First-principles data

1. Na₃Sc₃SnO₈ (space group R3̄m): r2SCAN Eg (r2SCAN, no SOC) 4.00 eV
2. NiGeS₃ (space group C2/m): r2SCAN Eg (r2SCAN, no SOC) 1.00 eV
3. LiTlF4 (space group I41/a): r2SCAN Eg (r2SCAN, no SOC) 3.42 eV
4. ordered Tl₂Te₀.₅Se₀.₅ (space group P2₁/m): r2SCAN Eg (r2SCAN, no SOC) 0.61 eV